Computed values

Formula; Symmetry; Case; Theory; Remark; Result
In3Al3PAs5; No. 156; -; r2SCAN meta-GGA; -; "unit-cell edge length a 4.129 Å; cell length c 20.42 Å; calculated density 4.577 g/cm^3; average distance from each atom to its closest neighbor 2.483 Å"
BaSrTe2; No. 166; +3% axial strain in the [11-20] direction; PBEsol+D3; without LO-TO splitting; highest phonon wavenumber at q = 0 (without LO–TO splitting) 138 cm⁻¹